Calculated properties

- bare InAs(110) slab, recoil ejection of In from the surface, kick along the outward normal to the In atom, which has 3 In-As bonds to the surface and lies 0.72 Å below the highest atom, 1.57 nm² cell at 0 K: DFT (r2SCAN) mean length of its In-As bonds to the surface (before the kick) 2.61 Å, Bader charge of the kicked In (before the kick) 0.71 e, mean Bader charge of the As bonded to it (before the kick) -0.71 e